Calculated properties

Q: What does DFT-PBEsol give for a (110) slab of Ni2P2O7 in C2/m (14.9 Å film) (remark: not the ground state)?
A: The calculated band gap is 0.48 eV.

Q: What does rSCAN give for AlO in I4/mmm?
A: The calculated band gap is 2.98 eV.

Task: estimate the DFT (LDA) result for the (110) surface of LiTiFePt in F-43m (8.3 Å film).
Answer: calculated band gap 0.00 eV

Task: estimate the HISS result for a (10-10) slab of GdNiAl in P-62m (17.7 Å film).
Answer: calculated band gap 0.00 eV

Q: What does HSEsol give for PrCo2Si2 in I4/mmm?
A: The calculated band gap is 0.00 eV.

Task: estimate the hybrid DFT (HSE06) result for a (11-20) slab of IrO3 in R-3c (7.2 Å film).
Answer: calculated band gap 0.00 eV

Task: estimate the hybrid DFT (HSE06) result for SrPb3Cu2O6 in C2 (remark: doubtful: the cells may be in different spin or electronic states, so their differences needn't come from the stated change).
Answer: calculated band gap 1.64 eV

Task: estimate the HSE06+D3(BJ) result for LuOCl in C2/m.
Answer: calculated band gap 6.06 eV

Q: What does hybrid DFT (HSE06) give for a film with its surfaces parallel to the (111) planes of Cu2P (about 12 Å thick, with Ir for the outermost Cu)?
A: The calculated band gap is 0.00 eV.

Q: What does hybrid DFT (HSE06) give for LaTaO4 in I41/a?
A: The calculated band gap is 6.23 eV.

Q: What does hybrid DFT (HSE06) give for the (10-10) surface of TiV2 in P63/mmc (8.7 Å film)?
A: The calculated band gap is 0.00 eV.

Task: estimate the DFT (LDA) result for Zr2TiPt4Si4 in Immm.
Answer: calculated band gap 0.00 eV

Task: estimate the hybrid DFT (HSE06) result for a (110) slab of Sc4Zr5 in I4/mmm (20.2 Å film).
Answer: calculated band gap 0.00 eV

Q: What does MVS give for a 2D slab of ordered Hf0.75Ti0.25SSe in Cm (2 layers)?
A: The calculated band gap is 0.62 eV.

Q: What does hybrid DFT (HSE06) give for the (11-20) surface of Rb3OI in P63/mmc (11.6 Å film)?
A: The calculated band gap is 1.42 eV.

Task: estimate the r2SCAN-L result for a (11-20) slab of Ru2RhCoAl4 in R3m (10.4 Å film).
Answer: calculated band gap 0.00 eV